First-principles data

crystal & symmetry & case & functional & remark & result \\
\hline
amorphous multicomponent oxide with In, Ga and Zn cations in a mole ratio of 10:1:1 & - & Zn atom (bonded to 4 O; 3.24 Å from the defect) at interstitial H (charge -1; as a hydroxyl; nearest metals In at 2.6 Å, Ga at 2.7 Å, In at 2.7 Å, In at 3.1 Å and Zn at 3.2 Å) & r²SCAN & not checked against measurements; a learned potential made the glass; metals trap two of the electrons, and in HSE06 such forms are almost never as stable as charge +1; includes a lasting rearrangement of the glass; without the cell's charged background, about 0.2 eV higher per unit of positive charge; with the core hole its sign may differ & initial-state Zn 1s binding-energy shift (relative to its element's mean in the defect-free film) 0.11 eV; initial-state Zn 1s binding-energy shift (relative to the same atom without the defect) 0.11 eV \\
unimolecular decomposition of SnOF(g) to SnO(g) and F(g) & - & - & CCSD(T)//ωB97X-D3(BJ) & not checked against measurements & bond dissociation energy at 0 K 2.82 eV \\
single indium atom substituted into the ruthenium lattice 3.0 Å beneath the (10$\bar{1}$0) face & - & - & r2SCAN+rVV10 on rescaled rev-vdW-DF2 geometries & the same calculation in rev-vdW-DF2 missed its lab check on pure metals & substitution energy (In taken from gaseous InH3 minus 3/2 H2, Ru returned to solid Ru) -0.93 eV; segregation energy (from the like site 4.6 Å deep, negative if this site is favored) 0.14 eV \\
CuAu-ordered GaAlAs$_2$ & - & Sn replacing Ga (SnGa), ordered phase of the alloy & r2SCAN with HSE06 band edges & a further charge may be stable; this method missed its lab check & highest stable charge 1 e; lowest stable charge 0.00 e \\
Ge DB backed by three Ge atoms near the Ge(001)/GeO$_2$ interface & - & 0.9 Å into the Ge from interface 1, total charge 0, reaction: Ge-H + H′2 → Ge-H′ + HH′ & r²SCAN & one path at one site in one model; only H's modes are counted; not checked against measurements & zero-point correction to the forward barrier (with hydrogen) -0.078 eV; zero-point correction to the forward barrier (with deuterium) -0.055 eV; zero-point correction to the reverse barrier (with hydrogen) -0.044 eV; zero-point correction to the reverse barrier (with deuterium) -0.031 eV; zero-point correction to the reaction energy (with hydrogen) -0.034 eV; zero-point correction to the reaction energy (with deuterium) -0.024 eV \\
copper & Fm$\bar{3}$m, #225 & cleavage through a sheet of Sb on Cu sites in the (111) plane, antimony sheet concentration 4.52/nm², equivalent to 1 in every 4 primitive planar cells, neutral supercell, split at an interlayer distance of 2.06 Å & PBEsol on rescaled r2SCAN geometries & the same calculation in r2SCAN missed its lab check & change in the relaxed work of separation per Sb atom (its segregation energy from the crystal to the new surface, negative if it embrittles) -1.91 eV; relative change in the relaxed work of separation (from the pure crystal's) -42.2 % \\
α-ThSi2-type LaSi2 & I41/amd & (110) top surface, current in that plane and perpendicular to [1-10], single crystal with fully diffuse surfaces & r2SCAN + a Boltzmann size-effect model & not checked against measurements; its bulk resistivity comes from a calculation that missed its lab check & thin-film resistivity at 295 K (5 nm thick) 40.0 μΩ cm; thin-film resistivity at 295 K (10 nm thick) 32.0 μΩ cm; thin-film resistivity at 295 K (20 nm thick) 27.9 μΩ cm \\
amorphous multicomponent oxide with In, Ga and Zn cations in a mole ratio of 5:1:3 & - & O atom (bonded to 4 In; 3.93 Å from the defect) at interstitial H (charge -1; as a hydroxyl; nearest metals Zn at 2.4 Å, Zn at 2.5 Å, In at 2.5 Å, In at 2.9 Å and In at 3.3 Å) & r²SCAN & not checked against measurements; a learned potential made the glass; it may ionize in a larger cell; metals trap two of the electrons, and in HSE06 such forms are almost never as stable as charge +1; includes a lasting rearrangement of the glass; without the cell's charged background, about 0.2 eV higher per unit of positive charge; with the core hole its sign may differ & initial-state O 1s binding-energy shift (relative to its element's mean in the defect-free film) 0.10 eV; initial-state O 1s binding-energy shift (relative to the same atom without the defect) 0.12 eV \\